DFT results

r2SCAN gives hexagonal MnPdP (space group P-62m) (parallel (FM) spin order) a net spin moment of 1.33 μ_B/atom.

r2SCAN gives tetragonal Pb2ZnGe2O7 (space group P-42_1m) (at 6 GPa) a 50th-percentile optical transition energy of 7.967 eV.

MACE-MPA-0 (machine-learned potential) gives rhombohedral ordered Ba0.5Ca1.5Ni3Cu (space group R3m) a shear modulus (VRH average) of 32.04 GPa, an E_VRH of 83.87 GPa, an elastic stiffness coefficient c11 of 122.2 GPa, an elastic stiffness coefficient c12 of 51.79 GPa, an elastic stiffness coefficient c13 of 48.64 GPa and an elastic stiffness coefficient c33 of 116.2 GPa.

PET-OMAD-S (machine-learned potential) gives Be2Zn3S4Te (space group R3m) a shear modulus (VRH average) of 37.18 GPa, an E_VRH of 95.62 GPa, an elastic stiffness coefficient c11 of 125.3 GPa, an elastic stiffness coefficient c12 of 52.82 GPa, an elastic stiffness coefficient c13 of 41.61 GPa and an elastic stiffness coefficient c33 of 147.3 GPa.